DFT results

r2SCAN gives BaMg3Ge8O20 (Pm) an onset of strong absorption (10 per μm) of 4.818 eV, a reflectance at 589 nm of 10.29 %, a refractive index at 589 nm of 1.945, an extinction coefficient at 589 nm of 0.000, a refractive index at 193 nm of 2.180 and an extinction coefficient at 193 nm of 0.382.
RPA@PBEsol gives cubic Ag1 Au2 Pd1 (No. 225) (remark: doubtful: it includes the strain energy of another functional's geometry) an energy of formation of -0.1 eV/atom.